First-principles data

- Hf$_{2}$Cu$_{3}$Ga (space group Fmmm, No. 69), substitutional silver on the copper site (site 1 of 2), Ag doping level: 8.33%: r2SCAN+SOC DOS within ~0.4 eV of E$_{F}$ 0.642 states/eV per atom
- Na$_{2}$TlPS$_{4}$ (space group I$\bar{4}$2m, No. 121), (100) facet, film 3.5 angstroms in thickness: HSE06 nearest-neighbor distance averaged over all atoms 2.365 Å, geometric slab thickness excluding atomic radii 2.377 Å, minimum atomic pair distance r$_{min}$ 2.055 Å
- germania (space group Cc, No. 9), (010) facet, film 4.5 angstroms in thickness: r2SCAN electron affinity (EA) 4.45 eV
- CaTl2Br4 (space group P-1), neutral Br vacancy (2-fold site), 35-atom cell: PBEsol average outward displacement of the defect's nearest neighbors 0.165 Å, largest host-atom relaxation distance 1.201 Å
- ordered W$_{0.5}$Mo$_{4.5}$Ge$_{3}$ (space group C2, No. 5), substitutional lead on the molybdenum site (6-fold site), 1 out of 18: MS0 DOS within ~0.4 eV of E$_{F}$ 0.717 states/eV per atom
- CaIn$_{2}$SnO$_{6}$ (space group R3, No. 146), neutral fluorine interstitial, periodic cell with 30 atoms: PBEsol calculated widest DOS gap near the Fermi level E$_{F}$ 1.425 eV, calculated E$_{gap}$ (HOMO-LUMO) 0.000 eV
- LuCrO4 (space group I41/amd), neutral O vacancy, 36-atom cell: r2SCAN DOS within ~0.4 eV of E$_{F}$ 0.334 states/eV per atom, spin polarization near E$_{F}$ 99.97 %, total magnetization of the cell 8 μ_B, largest atomic spin magnetic moment 1.950 μ_B
- TaAl$_{6}$ (space group I4/mmm, No. 139), (001) facet, film 14.3 angstroms in thickness: HSE06 (remark: doubtful: it includes the strain energy of another functional's geometry) specific surface energy 1.21 J m⁻²
- Fr2PoCl4Br2 (space group I4/mmm), neutral Br vacancy, 36-atom cell: PBEsol calculated widest DOS gap near the Fermi level E$_{F}$ 1.575 eV, calculated E$_{gap}$ (HOMO-LUMO) 0.534 eV
- La$_{5}$NiTe$_{2}$ (space group Pbam, No. 55): HSE06 (remark: doubtful: it includes the strain energy of another functional's geometry) ΔE$_{f}$ -0.97 eV per atom
- Hg$_{2}$SiTe$_{4}$ (space group I$\bar{4}$2m, No. 121), (101) facet, film 5.6 angstroms in thickness: TM ionisation energy 5.32 eV
- Ca3Au2Zn2Sb4 (space group P-3m1), neutral Ca vacancy (12-fold site), 44-atom cell: PBEsol DOS within ~0.4 eV of E$_{F}$ 0.179 states/eV per atom